## CCCHCC* → CHCC* + C2* on Al-terminated θ-CuAl<sub>2</sub>(001)
harmonic transition-state theory on RPBE//rev-vdW-DF2 results
remark: the surface itself rearranges
log10 of the reverse rate constant in s⁻¹ at 300 °C, per site at unit coverages: 5.3

## the reaction RhCp(CO)2(g) + 2 Al(C2H5)3(g) → RhAl(s) + AlCp(g) + 6 C2H4(g) + 2 CO(g) + 3 H2(g)
RPBE//rev-vdW-DF2 results
remark: this method missed its lab check, putting depositions too far uphill
reaction energy (electronic): 4.58 eV
ΔG<sub>rxn</sub> (200 °C, each gas at 1 bar): -1.96 eV
ΔG<sub>rxn</sub> (300 °C, each gas at 1 bar): -3.12 eV
ΔG<sub>rxn</sub> (400 °C, each gas at 1 bar): -4.26 eV

## H-covered Si(110), reaction GeCl4(g) + H* → GeCl3* + HCl(g) (exchange with a surface group; the two bonds swap partners) at a surface Si atom, 1.25 nm² cell
r2SCAN+rVV10 results
outward dipole change Δμ per cell (TS − initial surface): -0.50 e Å
q<sub>Hirshfeld</sub>(reacting Si) at the TS: 0.06 e
q<sub>Hirshfeld</sub>(reacting H) at the TS: -0.01 e
q<sub>Hirshfeld</sub>(reacting Ge) at the TS: 0.37 e
q<sub>Hirshfeld</sub>(reacting Cl) at the TS: -0.16 e
μ<sub>after</sub> − μ<sub>before</sub> for the surface in this step (per cell, outward component, without any gaseous product): -0.49 e Å

## amorphous SiO<sub>2</sub> with 4.1 OH per 100 Å² of surface, WCl5 adsorbed on a full inhibitor layer of bis(dimethylamino)dimethylsilane (bound by SiMe2(NMe2)2 + H* → SiC4H12N* + C2H7N; 2.1 per nm²), 1.45 nm² surface unit cell, gas-phase pressure of 10 Pa
transition-state theory on rev-vdW-DF2//r2SCAN+rVV10 results
remark: not checked against measurements; one patch of a glass that a learned potential made; the slab has a lower form; with estimated vibrations
base-10 logarithm of the equilibrium fractional coverage of the intact adsorbate at 400 °C, without reactions: -6.8

## H_i defect in amorphous Ga-Zn oxide, cation ratio Ga:Zn = 1:2, Fermi energy at E<sub>C</sub>, chemical potential set by ½H<sub>2</sub>
HSE06 (relaxed in HSE06) results
remark: a learned potential made the glass; not checked against measurements
standard deviation of the formation energy over sites, charge state +1: 0.24 eV
standard deviation σ of the site-resolved formation energies at charge -1 (hydridic H only at charge -1): 0.27 eV

## amorphous In-Zn oxide (In:Zn = 1:2), O atom (bonded to 1 In and 3 Zn; 2.75 Å from the defect) at an O vacancy holding two H (charge 0; as two H on metals; the missing O was bonded to 2 In and 2 Zn; nearest metals Zn at 1.9 Å, In at 2.1 Å, In at 2.2 Å, Zn at 3.0 Å and Zn at 3.3 Å)
LAK on r2SCAN geometries results
remark: such values missed their lab check; a learned potential made the glass
¹⁷O quadrupole coupling constant (C_Q): -2.25 MHz

## vacancy-compensated N-doped tetragonal Hf<sub>0.5</sub>Zr<sub>0.5</sub>O<sub>2</sub> (P42/nmc), with N on 6.25% of anion sites and vacancies on 3.12% of O sites, zero external stress, random alloy modelled by one Hf<sub>16</sub>Zr<sub>16</sub>O<sub>58</sub>N<sub>4</sub> SQS
PBEsol results
remark: not checked against measurements
calculated energy gap (counting any defect levels): 3.51 eV

## theta-Al<sub>2</sub>O<sub>3</sub>, point defect F<sub>O</sub>, charge 0, spin 1/2, on the O site with 3 Al at a mean 1.79 Å, about Cs symmetry, nucleus: Al with 6 O at 1.87 to 2.00 Å, 3.35 Å from the atom with the most spin, mean of 2 alike
HSE06 results
remark: this charge is never the stable one; the isotropic part lacks core polarization
smallest-magnitude principal component of A(²⁷Al): 17.0 MHz
intermediate-magnitude principal value of the ²⁷Al hyperfine tensor: 17.1 MHz
aluminum-27 A-tensor principal value with the largest magnitude: 20.2 MHz